Calculated properties

DD-r2SCANH with spin-orbit coupling predicts that BaLa2O2F4 [P4/nmm] has an excess of the smallest direct bandgap over the fundamental bandgap at the DD-r2SCANH level of 0.22 eV.